When Ni2 O2 Se1 (I4₁md) (under 4.5 GPa pressure) is calculated with r²SCAN, the computed band gap Eg is 0.0 eV.

We ran MACE-MPA-0 (machine-learned potential) on Heusler TiRu₂Al and found that its polycrystalline P-wave velocity is 6.474 km s⁻¹, its transverse elastic wave velocity in the polycrystal is 3.599 km s⁻¹ and its θD^el is 492.2 K.

When Ba2 La1 Nb1 O6 (Amm2) is calculated with GGA-PBE, the computed band gap Eg is 2.6 eV.

When C3 Cr1 Mo1 Ta1 (P3m1) is calculated with r²SCAN, the near-Fermi-level density of states (DOS, window half-width ≈ 0.2 eV) is 0.442 states/eV per atom, the DOS spin polarization near EF is 13.41 % and the highest spin moment of any atom is 2.035 Bohr magnetons.